## a-In-Ga-O (cation ratio In:Ga = 1:1), O atom (bonded to 2 In and 1 Ga at 1.84 to 2.24 Å), quenched structure 6, no defects
LAK on r2SCAN geometries results
remark: such values missed their lab check; a learned potential made the glass
quadrupole coupling C_Q of ¹⁷O: 4.26 MHz

## near-interface H interstitial in SiO2/Ge(001), on the a-SiO2 side, 1.0 Å from interface 2, bonds: 1 O at charge +1, 1 Ge at charge -1
HSE06 results
remark: one site in one model; the H stays a proton, with its electrons on the stack's own atoms; this method missed its lab check
isotropic Ge-73 hyperfine coupling of the atom with the most spin (charge state 0): -357.1 MHz

## noncrystalline SiO2 surface with 4.1 OH per 100 Å², etch step (*O)3SiF + PF5(g) → (*O)2SiF2 + *OPF4 (PF5 breaking the Si-O back bond), fourfold-coordinated Si, initially 1.58 Å from F and 1.60/1.61/1.63 Å from its O neighbors, 1.60 Å bond dissociates, 1.45 nm² simulation cell
transition-state theory on r2SCAN+rVV10 results
remark: this method missed its lab check on barriers; one patch of a glass that a learned potential made; one site of one small amorphous model; the reference surface relaxed to a lower form; the surface is metastable, as it has a lower form
log10 of the rate of crossing the barrier in s⁻¹ (from the gas at 1 Torr, per free site, 25 °C): -13.9
log10 of the rate of crossing the barrier in s⁻¹ (from the gas at 1 Torr, per free site, 250 °C): -8.1
log10 of the rate of crossing the barrier in s⁻¹ (from the gas at 1 Torr, per free site, 600 °C): -4.8
log10 of the rate constant of crossing the barrier in s⁻¹ (from the adsorbed state, 25 °C): -9.9
log10 of the rate constant of crossing the barrier in s⁻¹ (from the adsorbed state, 250 °C): -1.2
log10 of the rate constant of crossing the barrier in s⁻¹ (from the adsorbed state, 600 °C): 3.4

## a-InGaZnO4 (cooling rate 3 K/ps), random O atom, no defects
LAK with a full core hole on r2SCAN geometries results
remark: such values missed their lab check; a learned potential made the glass
centroid of the O K-edge absorption (over 528 to 548 eV, with 1 eV broadening, calibrated to ZnO's measured peak, highest of 64 sites): 539.11 eV
scatter (1σ) of the centroid of the O K-edge absorption (over 64 sites): 0.27 eV
centroid of the O K-edge absorption (over 528 to 548 eV, with 1 eV broadening, calibrated to ZnO's measured peak, mean over the 8 sites where it's bonded to 2 Ga and 1 Zn): 538.75 eV
centroid of the O K-edge absorption (over 528 to 548 eV, with 1 eV broadening, calibrated to ZnO's measured peak, mean over the 3 sites where it's bonded to 1 Ga and 3 Zn): 538.39 eV
centroid of the O K-edge absorption (over 528 to 548 eV, with 1 eV broadening, calibrated to ZnO's measured peak, mean over the 5 sites where it's bonded to 2 In and 1 Ga): 538.43 eV

## adsorbed Pt monomer on Si(100)-(2×1) with one Cl at each end of every surface dimer
PBEsol results
remark: the same calculation in r2SCAN+rVV10 missed its lab check on metal adatoms; the adatom is metastable, as it's lower once it enters or rearranges the surface
adsorption energy from the free atom (negative if bound): -5.523 eV

## bare bixbyite In2O3(111) surface, ligand transfer O* + SOF2 → O-SOF* + F*, which hands F to a top In atom (originally bonded to 5 O), 1.78 nm² surface cell
transition-state theory on rev-vdW-DF2//r2SCAN+rVV10 results
remark: not checked against measurements; a higher saddle may lie on the way
log10 of the rate of crossing the barrier in s⁻¹ (from the gas at 1 Torr, per free site, 150 °C): -1.6
log10 of the rate of crossing the barrier in s⁻¹ (from the gas at 1 Torr, per free site, 250 °C): -1.2
log10 of the rate of crossing the barrier in s⁻¹ (from the gas at 1 Torr, per free site, 350 °C): -0.8

## initially bare tetragonal SrTiO3(001), TiO2-ended, after replacing 0.8 O per nm² by 2 F each, 1.21 nm² cell
HSE06//r2SCAN+rVV10 results
highest occupied level of the slab's upper half (relative to vacuum): -6.86 eV
lowest unoccupied level of the slab's upper half (relative to vacuum): -3.76 eV

## fluorinated α-Al2O3(0001), with 10.2 F per nm², reaction Al* + F* + CH4(g) → Al(CH3)* + HF(g) at a top Al atom (originally bonded to 3 F and 3 O), in a rebuilt form of the surface, 1.37 nm² cell
r2SCAN+rVV10 results
remark: not checked against measurements; a state may be metastable; the surface has many rebuilt forms, and lower ones may exist
reaction energy of the ligand's uptake: 2.05 eV

## the gas-phase dissociative electron attachment e⁻ + La(NMe2)2(OH) → La(NMe2)2⁻ + OH
r2SCAN-D4//ωB97X-D3(BJ) results
remark: not checked against measurements
thermochemical threshold energy at 0 K: 4.57 eV

## hydroxyl-terminated monoclinic HfO2(-111) with 2.3 terminal and 2.3 bridged OH per nm², band of the torsion of CH3 bonded to Si (one mode per cell) at the reacting site after the step O-H* + SiMe2(NMe2)2 → O-SiMe2(NMe2)* + HNMe2, cell area 1.3 nm²
PBEsol results
remark: not checked against measurements; the product may have lower forms; less sure, as it couples to atoms that were held
infrared intensity (per cell, field normal to the surface): 0.5 km/mol

## Ge-Ge bond of the germanium cluster model Ge(OH)3-GeH3 undergoing oxidation by H2O2 plus HCl in aqueous solution, multi-step oxidation pathway, 3 extra explicit waters, 1 mol L⁻¹ pre-associated etchant
r2SCAN-D4/SMD//B3LYP-D4 results
remark: this method missed its lab check; a lower path may exist; ωB97M-V's barriers for Ge and SiGe are far above those from measured etch rates
Gibbs energy barrier at 25 °C (largest rise from the reactants or any minimum reached first): 78.3 kJ/mol
log10 of the Eyring rate per bond in s⁻¹ (25 °C, 1 mol/L of preassociated etchant): -0.9

## single S atom interacting with a perfect free-standing monolayer of 1H-MoS2, at the maximum of the minimum-energy path through the sheet
HSE06-D3(BJ) on r2SCAN+rVV10 geometries results
remark: bonds of the sheet break open; the guest pulls one of the sheet's atoms from its place; changing places with one of the sheet's atoms may be far easier
computed gap between the filled and empty levels at Γ (in a periodic sheet of 81 atoms): 1.30 eV

## a-Ga-Zn-O (cation ratio Ga:Zn = 1:1), Ga atom (bonded to 4 O; 2.44 Å from the defect) at an O vacancy (charge +2; the missing O was bonded to 2 Ga and 1 Zn; nearest metals Ga at 2.0 Å, Ga at 2.4 Å, Zn at 2.7 Å, Ga at 3.5 Å and Ga at 3.7 Å)
HSE06 on r2SCAN geometries results
remark: such values missed their lab check; a learned potential made the glass
quadrupole coupling C_Q of ⁷¹Ga: -12.7 MHz

## uncovered (111) face of iridium, band of the symmetric N-C stretch of CH3 bonded to N (one mode per cell) at the reacting site before the step SiMe3* → SiMe2* + Me* (earlier: SiMe3(NMe2) dissociates at its bond to NMe2), cell area 1.0 nm²
rev-vdW-DF2 results
mean length of the stretching bonds: 1.476 Å

## all-amorphous Al2O3-on-InGa3Zn2O8 stack, O atom (bonded to 3 Al at 1.77 to 1.85 Å; 3.2 Å from the defect's centre; 3.5 Å into the amorphous Al2O3 from the interface) at an O vacancy (charge +2; 1.2 Å into the amorphous Al2O3 from the interface) in a stack
r2SCAN ΔSCF on HSE06 geometries results
remark: atoms' shifts narrowly missed their lab check; one small model of the interface; includes a wider rearrangement of the stack; atoms move off their sites
core-level O 1s binding-energy shift (relative to the same atom without the defect): 1.11 eV

## In-Ga-Zn oxide (amorphous, 1:2:1 metal atomic ratio), O atom (bonded to 2 In and 2 Zn; 2.77 Å from the defect) at interstitial H (charge +1; as a hydroxyl; nearest metals Ga at 2.4 Å, Ga at 2.5 Å, In at 2.6 Å, Ga at 2.7 Å and In at 3.0 Å)
r²SCAN results
remark: not checked against measurements; a learned potential made the glass; without the cell's charged background, about 0.2 eV higher per unit of positive charge; with the core hole its sign may differ
initial-state O 1s binding-energy shift (relative to its element's mean in the defect-free film): -0.49 eV
initial-state O 1s binding-energy shift (relative to the same atom without the defect): -0.09 eV